Computed values

* orthorhombic potassium niobate, +3% shear strain between [001] and [100]: HSE06 (remark: doubtful: the cells may differ in a second way, such as a distortion that only some of them made, so their differences needn't come from the stated change) calculated Eg 3.66 eV
* tetragonal silver scandium aluminum selenide (AgSc4AlSe8) (space group P-42m, tetragonal), -1.2% uniaxial strain along [100]: DD-r2SCANH (remark: doubtful: the step to a band edge, which was taken from another method's bands, may not hold here) calculated Eg 2.90 eV
* orthorhombic CdHg4SeTe4 (space group Imm2, orthorhombic): Hartree-Fock calculated Eg 5.42 eV
* rhombohedral ruthenium zirconium niobium nitride (RuZrNbN2) (space group R3m, rhombohedral), -3% uniaxial strain along [0001], other dimensions held: PBEsol calculated Eg 0.00 eV
* GeSn3S7Te (space group P3m1), on the lattice of HfSn3S7Te: HSE06 calculated Eg 0.00 eV
* monoclinic Sc6P4SeS (space group C2, monoclinic): PBEsol calculated Eg 0.00 eV
* In6P3AsSb2 (space group P3m1): M06-HF calculated Eg 4.21 eV
* orthorhombic Li3BrI2 (space group Imm2, orthorhombic): B3PW91 calculated Eg 5.74 eV